DFT results

When the gas-phase reaction [GaCl2(NEtMe)]2 → 2 GaCl2(NEtMe) is calculated with r²SCAN-D4//PBE0-D3(BJ) (remark: not checked against measurements), the dissociation enthalpy at 298 K is 237.0 kJ/mol. When the gas-phase reaction [AlMe2(NMe2)]2 → 2 AlMe2(NMe2) is calculated with ωB97M-V//PBE0-D3(BJ) (remark: not checked against measurements), the dissociation enthalpy at 298 K is 231.2 kJ/mol, the Gibbs energy of reaction at 298 K and 1 bar is 163 kJ/mol, the Gibbs energy of reaction at 500 K and 1 bar is 121 kJ/mol and the Gibbs energy of reaction at 700 K and 1 bar is 80 kJ/mol. When the gas-phase reaction [BeMe2]2 → 2 BeMe2 is calculated with r²SCAN-D4//PBE0-D3(BJ) (remark: not checked against measurements), the dissociation enthalpy at 298 K is 79.6 kJ/mol. We ran r²SCAN-D4//PBE0-D3(BJ) on the gas-phase reaction [GaCl2(OH)]2 → 2 GaCl2(OH) (remark: not checked against measurements) and found that its dissociation enthalpy at 298 K is 200.0 kJ/mol. We ran PBE0-D3(BJ) on the gas-phase reaction [AlMe2(OH)]2 → 2 AlMe2(OH) (remark: not checked against measurements) and found that its dissociation enthalpy at 298 K is 229.9 kJ/mol and its reaction entropy at 298 K and 1 bar is 212 J/(mol K). When the gas-phase reaction [Mg(NHtBu)2]2 → 2 Mg(NHtBu)2 is calculated with PBE0-D3(BJ) (remark: not checked against measurements), the dissociation enthalpy at 298 K is 263.4 kJ/mol and the reaction entropy at 298 K and 1 bar is 228 J/(mol K). When the gas-phase reaction [ZnH(OEt)]2 → 2 ZnH(OEt) is calculated with ωB97M(2)//PBE0-D3(BJ) (remark: not checked against measurements), the dissociation enthalpy at 298 K is 169.4 kJ/mol. When the gas-phase reaction [Hf(SMe)4]2 → 2 Hf(SMe)4 is calculated with ωB97M-V//PBE0-D3(BJ) (remark: not checked against measurements), the dissociation enthalpy at 298 K is 178.8 kJ/mol, the Gibbs energy of reaction at 298 K and 1 bar is 106 kJ/mol, the Gibbs energy of reaction at 500 K and 1 bar is 62 kJ/mol and the Gibbs energy of reaction at 700 K and 1 bar is 21 kJ/mol. When the gas-phase reaction Mo2O2Cl8 → 2 MoOCl4 is calculated with CCSD(T)//PBE0-D3(BJ) (remark: not checked against measurements), the dissociation enthalpy at 298 K is 42.6 kJ/mol. We ran CCSD(T)//PBE0-D3(BJ) on the gas-phase reaction [BMe2(vinyl)]2 → 2 BMe2(vinyl) (remark: not checked against measurements; the dimer is a loose pair) and found that its dissociation enthalpy at 298 K is 14.4 kJ/mol. When the gas-phase reaction [Bi(OiPr)3]2 → 2 Bi(OiPr)3 is calculated with PBE0-D3(BJ) (remark: not checked against measurements), the dissociation enthalpy at 298 K is 82.4 kJ/mol and the reaction entropy at 298 K and 1 bar is 205 J/(mol K). We ran CCSD(T)//PBE0-D3(BJ) on the gas-phase reaction [PbMe2]2 → 2 PbMe2 (remark: not checked against measurements) and found that its dissociation enthalpy at 298 K is 54.6 kJ/mol. When the gas-phase reaction [IrCl(CO)2]2 → 2 IrCl(CO)2 is calculated with r²SCAN-D4//PBE0-D3(BJ) (remark: not checked against measurements), the dissociation enthalpy at 298 K is 205.2 kJ/mol. When the gas-phase reaction [ZnCl(OH)]2 → 2 ZnCl(OH) is calculated with CCSD(T)//PBE0-D3(BJ) (remark: not checked against measurements), the dissociation enthalpy at 298 K is 188.1 kJ/mol. We ran r²SCAN-D4//PBE0-D3(BJ) on the gas-phase reaction [AlH2Me]2 → 2 AlH2Me (remark: not checked against measurements) and found that its dissociation enthalpy at 298 K is 157.6 kJ/mol. When the gas-phase reaction [In(OtBu)]2 → 2 In(OtBu) is calculated with ωB97M(2)//PBE0-D3(BJ) (remark: not checked against measurements), the dissociation enthalpy at 298 K is 149.8 kJ/mol. When the gas-phase reaction [ZnMe(NEt2)]2 → 2 ZnMe(NEt2) is calculated with ωB97M(2)//PBE0-D3(BJ) (remark: not checked against measurements), the dissociation enthalpy at 298 K is 121.8 kJ/mol. We ran ωB97M-V//PBE0-D3(BJ) on the gas-phase reaction [BiBr3]2 → 2 BiBr3 (remark: not checked against measurements) and found that its dissociation enthalpy at 298 K is 45.8 kJ/mol, its Gibbs energy of reaction at 298 K and 1 bar is -4 kJ/mol, its Gibbs energy of reaction at 500 K and 1 bar is -43 kJ/mol and its Gibbs energy of reaction at 700 K and 1 bar is -83 kJ/mol. We ran CCSD(T)//PBE0-D3(BJ) on the gas-phase reaction [WO2Cl2]2 → 2 WO2Cl2 (remark: not checked against measurements) and found that its dissociation enthalpy at 298 K is 48.0 kJ/mol. When the gas-phase reaction [Mo(OEt)4]2 → 2 Mo(OEt)4 is calculated with r²SCAN-D4//PBE0-D3(BJ) (remark: not checked against measurements; a ground state's spin is unsure), the dissociation enthalpy at 298 K is 184.0 kJ/mol. When the gas-phase reaction [Y(OH)3]2 → 2 Y(OH)3 is calculated with ωB97M(2)//PBE0-D3(BJ) (remark: not checked against measurements), the dissociation enthalpy at 298 K is 267.8 kJ/mol. When the gas-phase reaction [CuF]2 → 2 CuF is calculated with ωB97M(2)//PBE0-D3(BJ) (remark: not checked against measurements), the dissociation enthalpy at 298 K is 187.3 kJ/mol. We ran r²SCAN-D4//PBE0-D3(BJ) on the gas-phase reaction [B(OMe)3]2 → 2 B(OMe)3 (remark: not checked against measurements; the dimer is a loose pair) and found that its dissociation enthalpy at 298 K is 23.3 kJ/mol. We ran PBE0-D3(BJ) on the gas-phase reaction [LiCl]2 → 2 LiCl and found that its dissociation enthalpy at 298 K is 213.5 kJ/mol and its reaction entropy at 298 K and 1 bar is 134 J/(mol K). We ran ωB97M(2)//PBE0-D3(BJ) on the gas-phase reaction [ZnMe(OH)]2 → 2 ZnMe(OH) (remark: not checked against measurements) and found that its dissociation enthalpy at 298 K is 140.2 kJ/mol. When the gas-phase reaction [BMe2(OEt)]2 → 2 BMe2(OEt) is calculated with ωB97M(2)//PBE0-D3(BJ) (remark: not checked against measurements), the dissociation enthalpy at 298 K is 26.5 kJ/mol. When the gas-phase reaction [Ga(NEt2)]2 → 2 Ga(NEt2) is calculated with CCSD(T)//PBE0-D3(BJ) (remark: not checked against measurements), the dissociation enthalpy at 298 K is 84.1 kJ/mol. We ran CCSD(T)//PBE0-D3(BJ) on the gas-phase reaction [AlH2(OH)]2 → 2 AlH2(OH) (remark: not checked against measurements) and found that its dissociation enthalpy at 298 K is 234.1 kJ/mol. We ran ωB97M-V//PBE0-D3(BJ) on the gas-phase reaction [AlH2(OiPr)]2 → 2 AlH2(OiPr) (remark: not checked against measurements) and found that its dissociation enthalpy at 298 K is 253.8 kJ/mol, its Gibbs energy of reaction at 298 K and 1 bar is 190 kJ/mol, its Gibbs energy of reaction at 500 K and 1 bar is 146 kJ/mol and its Gibbs energy of reaction at 700 K and 1 bar is 102 kJ/mol. We ran r²SCAN-D4//PBE0-D3(BJ) on the gas-phase reaction [BCl2(NEt2)]2 → 2 BCl2(NEt2) (remark: not checked against measurements) and found that its dissociation enthalpy at 298 K is 23.4 kJ/mol. We ran ωB97M-V//PBE0-D3(BJ) on the gas-phase reaction [La(OiPr)3]2 → 2 La(OiPr)3 (remark: not checked against measurements) and found that its dissociation enthalpy at 298 K is 236.5 kJ/mol, its Gibbs energy of reaction at 298 K and 1 bar is 165 kJ/mol, its Gibbs energy of reaction at 500 K and 1 bar is 114 kJ/mol and its Gibbs energy of reaction at 700 K and 1 bar is 63 kJ/mol. We ran ωB97M-V//PBE0-D3(BJ) on the gas-phase reaction [GaCl2I]2 → 2 GaCl2I and found that its dissociation enthalpy at 298 K is 90.6 kJ/mol, its Gibbs energy of reaction at 298 K and 1 bar is 36 kJ/mol, its Gibbs energy of reaction at 500 K and 1 bar is -4 kJ/mol and its Gibbs energy of reaction at 700 K and 1 bar is -43 kJ/mol.